* FeSeO$_3$F (P2$_1$/c), O-site S (site 1 of 3), 1 of 24 replaced: MS-PBEl (remark: not the ground state) M$_{tot}$ per cell 40 Bohr magnetons, largest local magnetic moment (spin contribution) 4.162 Bohr magnetons
* Ru3Rh2Co7 (P3m1), Pt substituting for Rh (site 2 of 2), 25% Pt: r2SCAN (remark: doubtful: differences from other cells or methods may come from unequal k-meshes, smearings or other settings) M$_{tot}$ per cell 28.66 Bohr magnetons
* tetragonal hafnium(IV) oxide, Hf-site Fe, 25% Fe-doped: Hartree-Fock M$_{tot}$ per cell 4 Bohr magnetons, largest local magnetic moment (spin contribution) 4.233 Bohr magnetons
* InVO4 (Cmcm), Zn substituting for V, 1 in 6: PBEsol M$_{tot}$ per cell 3 Bohr magnetons, largest local magnetic moment (spin contribution) 0.800 Bohr magnetons
* n = 2 Ruddlesden–Popper Ti$_2$Sr$_3$O$_7$, Ti-site Bi, 1 of 8 replaced: MVS (remark: doubtful: the moment doesn't fit the electron count, so bands are partly filled on this k-mesh) M$_{tot}$ per cell 0.795 Bohr magnetons, largest local magnetic moment (spin contribution) 0.197 Bohr magnetons
* Al$_5$InP$_2$As$_4$ (P3m1), neutral In vacancy defect, supercell of 48 atoms: r²SCAN+SOC (remark: doubtful: the moment doesn't fit the electron count, so bands are partly filled on this k-mesh) M$_{tot}$ per cell 1.238 Bohr magnetons, largest local magnetic moment (spin contribution) 0.331 Bohr magnetons, magnitude of the largest atomic orbital magnetic moment 0.001 Bohr magnetons
* calcium lead bromide CaPb$_2$Br$_6$, Br-site Se (next to 3 Pb) in a sheet, 1 of 18 replaced: PBEsol M$_{tot}$ per cell 1 Bohr magnetons, largest local magnetic moment (spin contribution) 0.365 Bohr magnetons
* plutonium monosulphide (Fm$\bar{3}$m), S-site Se, 1 of 16 replaced: HSE06 M$_{tot}$ per cell 88.69 Bohr magnetons, largest local magnetic moment (spin contribution) 4.997 Bohr magnetons
* wolframite-type ScNbO4 (P2/c), Ir substituting for Nb, 1 in 4: vdW-DF-C09 M$_{tot}$ per cell 2 Bohr magnetons, largest local magnetic moment (spin contribution) 1.016 Bohr magnetons
* strontium monoaluminate (P6$_3$), O-site F (site 2 of 4), 1 of 24 replaced: vdW-DF-cx (remark: doubtful) M$_{tot}$ per cell 0.323 Bohr magnetons, largest local magnetic moment (spin contribution) 0.029 Bohr magnetons
* Ca3SiO (Imma), Ir substituting for Ca (10-fold site), 1 in 18: PBEsol (remark: doubtful) M$_{tot}$ per cell 0.209 Bohr magnetons, largest local magnetic moment (spin contribution) 0.053 Bohr magnetons
* SrB$_2$F$_8$ (C2/m), B-site Zn, 1 of 8 replaced: LDA M$_{tot}$ per cell 1 Bohr magnetons, largest local magnetic moment (spin contribution) 0.187 Bohr magnetons
* ZnBe$_2$BaB$_2$O$_6$F$_2$ (P$\bar{3}$), O-site N, 16.7% N-doped: r²SCAN+D3(BJ)-ATM M$_{tot}$ per cell 1 Bohr magnetons, largest local magnetic moment (spin contribution) 0.500 Bohr magnetons
* Ba2MgGe2O7 (P-421m), Cl substituting for O (next to 1 Ge), 1 in 14: r²SCAN+D3(BJ) M$_{tot}$ per cell 1 Bohr magnetons, largest local magnetic moment (spin contribution) 0.142 Bohr magnetons
* K$_4$H$_2$ClBr (P2/m), neutral Br vacancy defect, supercell of 32 atoms: r2SCAN M$_{tot}$ per cell 1 Bohr magnetons, largest local magnetic moment (spin contribution) 0.019 Bohr magnetons
* Sn$_3$Nb$_2$S$_6$Se$_4$ (P1), Sn-site vanadium (next to 4 S and 2 Se), 1 of 6 replaced: LDA (remark: doubtful: the moment doesn't fit the electron count, so bands are partly filled on this k-mesh) M$_{tot}$ per cell 2.314 Bohr magnetons, largest local magnetic moment (spin contribution) 1.568 Bohr magnetons